DFT results

compound, space group, case, method, result
tantalum phosphide (TaP), P-6m2, -, PET-MAD-S 1.6 (machine-learned potential), lowest ω_opt(Γ) (< 0 if imaginary) 345.3 1/cm
CdZnS2, Ima2, "(100) biaxial strain, ε = -1.5%", PET-OMat-S+D3(BJ) (machine-learned potential), average volume per atom 21.9 A^3/atom